Calculated properties

Calculations on the reaction O-H* + ZnEt2 → O-ZnEt* + C2H6 (ZnEt2 = diethylzinc) at a full inhibitor layer of (dimethylamino)trimethylsilane (bound by SiMe3(NMe2) + H* → SiC3H9* + C2H7N; 2.8 per nm²) on amorphous SiO₂ film surface with an areal OH density of 4.1/nm² (at a gas pressure of 10 Pa, in a 1.45 nm² simulation cell) with transition-state theory on HSE06-D3(BJ)//r2SCAN+rVV10 (remark: not checked against measurements; one patch of a glass that a learned potential made; the slab has a lower form; with estimated vibrations) yield a log10 of the net rate per site in s⁻¹ at 150 °C, for this reaction in the absence of competing ones of -8.1, a log10 of the net rate per site in s⁻¹ at 250 °C, for this reaction in the absence of competing ones of -6.9 and a log10 of the net rate per site in s⁻¹ at 350 °C, for this reaction in the absence of competing ones of -6.0. Calculations on the reaction N-H* + Hf(NMe2)4 → N-Hf(NMe2)3* + HNMe2 (Hf(NMe2)4 = tetrakis(dimethylamido)hafnium) at a full inhibitor layer of benzotriazole (bound by benzotriazole + NH2* → C6H4N3* + NH3; 3.4 per nm²), less one molecule per cell, on amorphous Si₃N₄ with surface densities of 4.3 NH₂ and 4.3 NH per nm² (at a gas pressure of 10 Pa, in a 1.16 nm² simulation cell) with transition-state theory on rev-vdW-DF2//r2SCAN+rVV10 (remark: not checked against measurements; its edge-sharing tetrahedra may be unusually reactive; one patch of a glass that a learned potential made; the slab has a lower form; with estimated vibrations) yield a log10 of the net rate per site in s⁻¹ at 150 °C, for this reaction in the absence of competing ones of -17.7, a log10 of the net rate per site in s⁻¹ at 250 °C, for this reaction in the absence of competing ones of -15.7 and a log10 of the net rate per site in s⁻¹ at 350 °C, for this reaction in the absence of competing ones of -14.2. Calculations on the reaction [C6H17N2Si]* + TiCl4 → Cl* + [C6H17N2Si]TiCl3* at a full inhibitor layer of bis(dimethylamino)dimethylsilane (bound by SiMe2(NMe2)2 → SiC6H17N2* + ½ H2; 1.9 per nm²) on clean (0001) surface of ruthenium (at a gas pressure of 10 Pa, in a 1.57 nm² simulation cell) with transition-state theory on rev-vdW-DF2//r2SCAN+rVV10 (remark: not checked against measurements; from a constrained structure, not a true saddle; the adsorbed precursor is ionized, so this holds only at about one per cell; the product can fall back, so it assumes a further step that takes 1 s; with estimated vibrations) yield a log10 of the net rate per site in s⁻¹ at 150 °C, for this reaction in the absence of competing ones of -6.7, a log10 of the net rate per site in s⁻¹ at 250 °C, for this reaction in the absence of competing ones of -7.8 and a log10 of the net rate per site in s⁻¹ at 350 °C, for this reaction in the absence of competing ones of -8.6. With transition-state theory on optB88-vdW//r2SCAN+rVV10, we obtain for the reaction Hf(OtBu)4 → Hf(OtBu)3* + OtBu* (Hf(OtBu)4 = tetrakis(tert-butoxo)hafnium) at a full inhibitor layer of butanal (bound by butanal → C4H7O* + ½ H2; 4.0 per nm²), less one molecule per cell, on clean (110) surface of tungsten (at a gas pressure of 10 Pa, in a 1.48 nm² simulation cell) (remark: not checked against measurements; from a constrained structure, not a true saddle; with estimated vibrations) a log10 of the net rate per site in s⁻¹ at 150 °C, for this reaction in the absence of competing ones of -28.1, a log10 of the net rate per site in s⁻¹ at 250 °C, for this reaction in the absence of competing ones of -24.1 and a log10 of the net rate per site in s⁻¹ at 350 °C, for this reaction in the absence of competing ones of -21.4. With transition-state theory on HSE06-D3(BJ)//r2SCAN+rVV10, we obtain for the reaction O-[C4H12NSi]* + WF6 → O-WF5* + [C4H12NSi]F at a full inhibitor layer of bis(dimethylamino)dimethylsilane (bound by SiMe2(NMe2)2 + H* → SiC4H12N* + C2H7N; 1.8 per nm²) on amorphous Al₂O₃ film surface with an areal OH density of 7.2/nm² (at a gas pressure of 10 Pa, in a 1.11 nm² simulation cell) (remark: not checked against measurements; an unconfirmed saddle; one patch of a glass that a learned potential made; the slab has a lower form; with estimated vibrations) a log10 of the net rate per site in s⁻¹ at 250 °C, for this reaction in the absence of competing ones of -11.1, a log10 of the net rate per site in s⁻¹ at 400 °C, for this reaction in the absence of competing ones of -8.6 and a log10 of the net rate per site in s⁻¹ at 550 °C, for this reaction in the absence of competing ones of -7.0.